Crystal & Space group & Functional & Result \\
\hline
intermetallic W6Mo5Fe & P-1, No. 2 & r2SCAN & density of states at the Fermi energy 0.41 per eV per atom \\
CaAl2O(BO3)2 & R32, No. 155 & r2SCAN & electric field gradient V_zz at Ca -3.21 ×10²¹ V/m²; Ca quadrupolar asymmetry parameter η_Q 0.00; absolute value of eQV_zz/h at the calcium nucleus 3.16 MHz; maximum calcium nuclear quadrupole resonance (NQR) frequency 0.678 MHz; electric field gradient V_zz at Al -3.15 ×10²¹ V/m²; Al quadrupolar asymmetry parameter η_Q 0.00 \\